First-principles data

Task: estimate the RPBE ΔSCF on r2SCAN+rVV10 geometries result for a surface Ta atom (bonded to 5 N, and to Cl of the adsorbate; 0.6 Å below the adsorbate-free surface's top heavy atom; one of 4 alike) beside reacted SiCl4 (split into Si (on N) and 4 × Cl (on Ta)) on clean c-TaN(100) with a distorted structure (adsorption density 0.65 nm⁻²) (remark: its lab check passed, but had no case like this; the thin slab distorts; the surface is metastable, as it has a lower form; the slab is probably too thin, so it may be 0.4 eV off; its calibration, in a metal, may not carry over; other products may be lower).
Answer: Ta 4f7/2 binding energy (referenced to the Fermi level, calibrated to one measured line) 23.81 eV